ZrVSi₂ in Pmmm, no. 47, same cell size and shape as ZrHfSi₂ | DFT-PBE | net spin moment: 0.1 μ_B/atom
CuCo in P-3m1, on the lattice of RhCo | PW91 | net spin moment: 0.0 μ_B/atom
HfVSe₄, freestanding sheet | DFT-PBE | net spin moment: 0.0 μ_B/atom
Co₂Ag₃Cu₁₁ in P3m1, no. 156, ε = -2.4% along [0001], all other strain components zero | DFT (LDA) | net spin moment: 0.2 μ_B/atom